{"compound": "Ir3MgB2", "space_group": "P6/mmm, No. 191", "method": "r2SCAN meta-GGA", "D_calc [g cm⁻³]": 13.44, "ΔE vs. competing phases [meV per atom]": 4, "cohesive energy [eV atom⁻¹]": 6.33, "total DOS at the Fermi energy [per eV per atom]": 0.17}
{"compound": "UIr2Si2", "space_group": "P4/nmm", "method": "r2SCAN meta-GGA", "D_calc [g cm⁻³]": 13.45, "ΔE vs. competing phases [meV per atom]": 16, "cohesive energy [eV atom⁻¹]": 6.77, "total DOS at the Fermi energy [per eV per atom]": 0.63}
{"compound": "HgGd3N", "space_group": "Pm-3m, No. 221", "method": "r2SCAN meta-GGA", "D_calc [g cm⁻³]": 9.98, "cohesive energy [eV atom⁻¹]": 4.42, "total DOS at the Fermi energy [per eV per atom]": 0.474}
{"compound": "Pd3Li2O7", "space_group": "P-1, No. 2", "method": "r2SCAN meta-GGA", "D_calc [g cm⁻³]": 5.55, "cohesive energy [eV atom⁻¹]": 3.86}
{"compound": "In7GeIrO8", "space_group": "F-43m, No. 216", "method": "DFT (PBE)", "D_calc [g cm⁻³]": 7.28, "ΔE vs. competing phases [meV per atom]": -39, "cohesive energy [eV atom⁻¹]": 4.38}
{"compound": "Pt2NaB2", "space_group": "Fddd, No. 70", "method": "DFT (PBE)", "D_calc [g cm⁻³]": 9.48, "ΔE vs. competing phases [meV per atom]": 55, "cohesive energy [eV atom⁻¹]": 5.21, "total DOS at the Fermi energy [per eV per atom]": 0.27}
{"compound": "NiAs2O6", "space_group": "P-31m, No. 162", "method": "r2SCAN meta-GGA", "D_calc [g cm⁻³]": 5.79, "ΔE vs. competing phases [meV per atom]": -59, "cohesive energy [eV atom⁻¹]": 4.36}
{"compound": "Li3AsF6", "space_group": "P-1, No. 2", "method": "r2SCAN meta-GGA", "D_calc [g cm⁻³]": 3.08, "cohesive energy [eV atom⁻¹]": 4.06}